Relaxed structures from a DFT study of these cases:
- solid Cd(C6H10NS2)2(py) (C6H10NS2 has SMILES S=C([S-])N1CCCCC1); molecular crystal
- gaseous Cd(C6H10NS2)2(py) (C6H10NS2 has SMILES S=C([S-])N1CCCCC1)

They can include metastable forms, forms that only their symmetry keeps from distorting, and reference structures, such as a clean host or a free molecule. Many lattices were held, and may come from another functional.

The crystal (CdC17H25N3S4), relaxed in rev-vdW-DF2 with the lattice free:
{"group": "P2_1/c", "cell": {"a": 8.722, "b": 9.751, "c": 24.234, "beta": 96.28}, "sites": [["C", "4e", 0.0384, 0.5708, 0.1043], ["C", "4e", 0.0633, 0.7155, 0.7524], ["C", "4e", 0.0933, 0.0623, 0.6126], ["C", "4e", 0.0935, 0.0924, 0.4328], ["C", "4e", 0.1053, 0.6509, 0.9485], ["C", "4e", 0.1539, 0.5181, 0.7], ["C", "4e", 0.1676, 0.5205, 0.9591], ["C", "4e", 0.1824, 0.6685, 0.2607], ["C", "4e", 0.2455, 0.552, 0.7991], ["C", "4e", 0.3012, 0.6968, 0.3109], ["C", "4e", 0.3607, 0.1553, 0.9914], ["C", "4e", 0.3726, 0.6602, 0.8082], ["C", "4e", 0.3776, 0.1738, 0.8446], ["C", "4e", 0.4037, 0.082, 0.896], ["C", "4e", 0.4296, 0.7423, 0.0557], ["C", "4e", 0.4578, 0.6464, 0.1056], ["C", "4e", 0.4853, 0.7302, 0.1591], ["Cd", "4e", 0.1717, 0.1276, 0.0901], ["H", "4e", 0.0039, 0.2096, 0.7115], ["H", "4e", 0.018, 0.23, 0.785], ["H", "4e", 0.0971, 0.6575, 0.126], ["H", "4e", 0.122, 0.5709, 0.2663], ["H", "4e", 0.1366, 0.1965, 0.4411], ["H", "4e", 0.1587, 0.7428, 0.9682], ["H", "4e", 0.1734, 0.5541, 0.8339], ["H", "4e", 0.1967, 0.0846, 0.641], ["H", "4e", 0.241, 0.6592, 0.2227], ["H", "4e", 0.2437, 0.6884, 0.3493], ["H", "4e", 0.2706, 0.2337, 0.8465], ["H", "4e", 0.2713, 0.5064, 0.9882], ["H", "4e", 0.2909, 0.0519, 0.2954], ["H", "4e", 0.3023, 0.0184, 0.9007], ["H", "4e", 0.3261, 0.6938, 0.5592], ["H", "4e", 0.3578, 0.5775, 0.1058], ["H", "4e", 0.3584, 0.108, 0.8074], ["H", "4e", 0.3813, 0.7076, 0.6638], ["H", "4e", 0.3931, 0.6189, 0.3135], ["H", "4e", 0.4133, 0.6858, 0.0164], ["H", "4e", 0.4412, 0.0807, 0.3995], ["H", "4e", 0.4461, 0.6539, 0.7739], ["H", "4e", 0.4463, 0.638, 0.8472], ["H", "4e", 0.4952, 0.1638, 0.304], ["H", "4e", 0.497, 0.513, 0.6073], ["N", "4e", 0.0239, 0.1711, 0.5863], ["N", "4e", 0.1444, 0.5841, 0.7483], ["N", "4e", 0.4388, 0.1647, 0.9466], ["S", "4e", 0.0366, 0.566, 0.6407], ["S", "4e", 0.2046, 0.0435, 0.9908], ["S", "4e", 0.2824, 0.1161, 0.1966], ["S", "4e", 0.4105, 0.2444, 0.5494]]}

A free molecule (17 C, 1 Cd, 25 H, 3 N and 4 S atoms), relaxed in rev-vdW-DF2:
50
pbc="F F F"
H -4.898 2.31 -3.114
H -5.27 1.016 -0.987
H -2.544 2.581 -3.96
H -3.269 0.072 0.211
H -0.668 1.53 -2.652
H -1.779 -4.388 1.948
H -3.138 -4.421 3.109
H -3.607 -2.494 4.451
H -2.593 -1.029 4.286
H 3.378 0.203 -3.635
H 4.954 0.977 -3.291
H 5.125 2.595 -1.533
H 3.679 3.021 -0.572
H -0.146 -4.372 3.817
H -1.225 -5.773 3.988
H -0.674 -2.205 5.328
H -2.076 -2.287 6.417
H 2.487 2.348 -4.513
H 3.975 1.928 -5.388
H 4.285 4.853 -2.206
H 2.679 4.167 -2.535
H -0.897 -4.535 6.191
H -2.592 -4.592 5.678
H 5.302 3.489 -4.002
H 3.929 4.376 -4.684
S -1.354 -0.133 2.372
S -0.782 -2.545 0.698
S 1.497 -0.322 -2.159
S 1.722 1.699 0.034
C -4.057 1.876 -2.57
C -4.267 1.16 -1.392
C -2.754 2.029 -3.042
C -1.465 -1.833 2.12
C 2.298 1.03 -1.454
C -3.167 0.626 -0.727
C -1.708 1.458 -2.321
N -2.082 -2.622 3.031
N 3.38 1.576 -2.057
N -1.913 0.772 -1.185
C -2.095 -4.086 2.952
C -2.573 -2.124 4.32
C 3.864 1.15 -3.374
C 4.038 2.797 -1.582
C -1.186 -4.672 4.036
C -1.681 -2.643 5.451
C 3.581 2.243 -4.408
C 3.762 3.947 -2.555
C -1.6 -4.172 5.424
C 4.199 3.577 -3.975
Cd -0.077 -0.158 0.01

A free molecule (17 C, 1 Cd, 25 H, 3 N and 4 S atoms), relaxed in rev-vdW-DF2:
50
pbc="F F F"
H 4.021 0.714 5.598
H 4.729 -0.759 3.683
H 1.819 1.921 5.433
H 3.216 -0.941 1.682
H 0.414 1.586 3.372
H -1.69 4.474 -0.352
H -2.79 5.274 0.808
H -3.974 3.971 2.424
H -3.756 2.195 2.469
H 0.756 -4.64 -0.947
H 2.299 -5.362 -1.491
H 4.045 -3.958 -2.325
H 3.804 -2.187 -2.403
H -3.623 3.436 -1.512
H -3.842 5.199 -1.462
H -4.959 1.966 0.311
H -5.989 2.836 1.469
H 0.176 -4.047 -3.287
H 0.505 -5.791 -3.183
H 3.671 -3.247 -4.695
H 2.146 -2.465 -4.228
H -5.967 3.944 -0.826
H -5.387 5.014 0.461
H 2.791 -5.475 -4.076
H 1.645 -4.711 -5.191
S -1.862 0.775 1.83
S -0.383 2.419 -0.184
S 2.417 -0.677 -1.058
S 0.241 -2.444 -0.013
C 3.387 0.601 4.716
C 3.784 -0.215 3.657
C 2.168 1.272 4.629
C -1.714 2.219 0.904
C 1.672 -2.227 -0.962
C 2.949 -0.33 2.549
C 1.387 1.1 3.488
N -2.637 3.203 1.017
N 2.197 -3.281 -1.629
N 1.773 0.315 2.469
C -2.657 4.39 0.156
C -3.865 3.06 1.805
C 1.539 -4.589 -1.713
C 3.32 -3.157 -2.564
C -3.817 4.289 -0.839
C -5.067 2.913 0.868
C 0.973 -4.794 -3.121
C 2.817 -3.313 -4.001
C -5.148 4.094 -0.105
C 2.072 -4.64 -4.177
Cd 0.394 0.07 0.549
